Task: estimate the PBEsol on HSE06 geometries result for the (Au(Si)–B(Si)) defect complex in Si-I (charge +1, spin 1/2, about C3v symmetry, nucleus: Si with 1 B at 2.06 Å and 3 Si at 2.38 to 2.39 Å, 2.06 Å from the atom with the most spin, mean of 3 alike) (remark: sensitive to the k-mesh).
Answer: N↑ − N↓ in the atom's Voronoi cell 0.018 electrons